Computed values

Formula & System & Functional & Remark & Result \\
\hline
hydrogenated amorphous SiCN with 39 atomic percent hydrogen (simulated as Si36N22C28H54) & reaction Si-N + HCl → Si-Cl + H-N of one molecule with one Si-N bond, cleavage of one typical 1.77 Å bond between the attacked Si (bonded to 1 N, 3 C) and N (bonded to 3 Si, at 113° and 119° to the cleaved bond) & rev-vdW-DF2 on r2SCAN+rVV10 geometries & barely checked against measurements; the glass is a bond-switching model; probably about 0.2 eV too low, to judge by coupled cluster on molecules; the highest of 2 saddles & relative TS energy ΔETS (w.r.t. the gas-phase reactant and guest-free glass) 0.98 eV; activation barrier ΔE‡ referenced to the molecule's most stable precursor state at the bond 1.38 eV \\
amorphous Si3N4 with surface densities of 4.3 NH2 and 4.3 NH per nm² & reaction [CH3O3S]* + Hf(NMe2)4 → NMe2* + [CH3O3S]Hf(NMe2)3 (Hf(NMe2)4 = tetrakis(dimethylamido)hafnium) at a full inhibitor layer of methanesulfonic acid (bound by MeSO3H + NH2* → CH3SO3* + NH3; 3.4 per nm²), less one molecule per cell,, in-plane cell area 1.16 nm² & ωB97M-V//r2SCAN+rVV10 & not checked against measurements; an unconfirmed saddle; its edge-sharing tetrahedra may be unusually reactive; one patch of a glass that a learned potential made; the slab has a lower form & transition-state energy relative to the separated reactants 0.42 eV; reaction barrier from the adsorbed state 1.57 eV \\
amorphous Al2O3 with 7.2 OH/nm² & reaction GeH4 → GeH3* + H* (with the H going to the surface's O), in-plane cell area 1.11 nm² & rev-vdW-DF2//r2SCAN+rVV10 & r2SCAN+rVV10 missed its lab check on barriers; one patch of a glass that a learned potential made; the slab has a lower form & transition-state energy relative to the separated reactants 1.11 eV \\
methylated amorphous SiO2 with 2.8 Si-CH3/nm² and 1.4 OH/nm² (model of SiOCH) & reaction [C2H3O2]* + MoCl5 → Cl* + [C2H3O2]MoCl4 at a full inhibitor layer of acetic acid (bound by AcOH + OH* → C2H3O2* + H2O; 0.7 per nm²), in-plane cell area 1.45 nm² & optB88-vdW//r2SCAN+rVV10 & not checked against measurements; from a constrained structure, not a true saddle; one patch of a glass that a learned potential made; the slab may have a lower form & transition-state energy relative to the separated reactants 0.53 eV; reaction barrier from the adsorbed state 1.18 eV \\
bare Ru(0001) & reaction Ru(EtCp)(dmpd) → C14H19Ru* + H* (by C-H scission; Ru(EtCp)(dmpd) = (2,4-dimethylpentadienyl)(ethylcyclopentadienyl)ruthenium) at a full inhibitor layer of butanal (bound by butanal → C4H7O* + ½ H2; 3.8 per nm²), 1.57 nm² cell & rev-vdW-DF2//r2SCAN+rVV10 & not checked against measurements & transition-state energy relative to the separated reactants 0.85 eV; reaction barrier from the adsorbed state 1.45 eV; increase in TS energy caused by the inhibitor, relative to the uninhibited surface, each at its best site 2.01 eV; ΔEr for forming the adsorbed products from the non-interacting reactants 0.66 eV \\
amorphous HfO2 with 6.7 OH/nm² & reaction Hf(MeCp)2Me2 → Hf(MeCp)2Me* + Me* (Hf(MeCp)2Me2 = dimethylbis(methylcyclopentadienyl)hafnium), in-plane cell area 1.19 nm² & r2SCAN+rVV10 & this method missed its lab check on barriers; a lower path may exist; one patch of a glass that a learned potential made; other bonds change too & transition-state energy relative to the separated reactants 0.05 eV \\
bare W(110) & reaction MoCp2H2 → MoH(C5H5)2* + H* (MoCp2H2 = bis(cyclopentadienyl)dihydridomolybdenum) at a full inhibitor layer of acetic acid (bound by AcOH → C2H3O2* + ½ H2; 7.4 per nm²), 1.48 nm² cell & optB88-vdW//r2SCAN+rVV10 & not checked against measurements; from a constrained structure, not a true saddle; the inhibitors move aside, over an unknown barrier & transition-state energy relative to the separated reactants 4.88 eV; reaction barrier from the adsorbed state 5.49 eV; increase in TS energy caused by the inhibitor, relative to the uninhibited surface, each at its best site 9.14 eV \\
bare Mo(110) slab & reaction Ru(EtCp)2 → Ru(EtCp)* + EtCp* (Ru(EtCp)2 = bis(ethylcyclopentadienyl)ruthenium) at a full inhibitor layer of butylphosphonic acid (bound by BuPO3H2 → PC4H10O3* + ½ H2; 5.9 per nm²), in-plane cell area 1.54 nm² & optB88-vdW//r2SCAN+rVV10 & not checked against measurements; a structure isn't fully relaxed; a surface atom is drawn up, over an unknown barrier; from a constrained structure, not a true saddle; its electronic state is in doubt & transition-state energy relative to the separated reactants 8.58 eV; reaction barrier from the adsorbed state 9.27 eV; increase in TS energy caused by the inhibitor, relative to the uninhibited surface, each at its best site 10.76 eV \\
clean TiN (100) facet & reaction Ru(tmm)(CO)3 → Ru(tmm)(CO)2* + CO* (Ru(tmm)(CO)3 = tricarbonyl(trimethylenemethane)ruthenium) at a full inhibitor layer of hexanethiol (bound by HexSH → C6H13S* + ½ H2; 5.6 per nm²), less one molecule per cell,, in-plane cell area 1.78 nm² & r2SCAN+rVV10 & not checked against measurements; a higher saddle may lie on the way; from a constrained structure, not a true saddle & transition-state energy relative to the separated reactants 1.72 eV; increase in TS energy caused by the inhibitor, relative to the uninhibited surface, each at its best site 2.49 eV \\
bare Cu(111) slab & reaction Ru(tmm)(CO)3 → Ru(tmm)(CO)2* + CO* (Ru(tmm)(CO)3 = tricarbonyl(trimethylenemethane)ruthenium) at a full inhibitor layer of pivalic acid (bound by tBuCOOH → C5H9O2* + ½ H2; 3.4 per nm²), in-plane cell area 1.48 nm² & rev-vdW-DF2//r2SCAN+rVV10 & not checked against measurements; an unconfirmed saddle; the inhibitors move aside, over an unknown barrier & transition-state energy relative to the separated reactants 2.38 eV; reaction barrier from the adsorbed state 2.78 eV; increase in TS energy caused by the inhibitor, relative to the uninhibited surface, each at its best site 2.45 eV \\
amorphous Ta2O5 with 4.7 OH/nm² & reaction [C2H3O2]* + HfCl4 → Cl* + [C2H3O2]HfCl3* at a full inhibitor layer of acetic acid (bound by AcOH + OH* → C2H3O2* + H2O; 3.9 per nm²), less one molecule per cell,, in-plane cell area 1.27 nm² & ωB97M-V//r2SCAN+rVV10 & not checked against measurements; from a constrained structure, not a true saddle; one patch of a glass that a learned potential made; the slab has a lower form & transition-state energy relative to the separated reactants -2.01 eV; reaction barrier from the adsorbed state 0.23 eV \\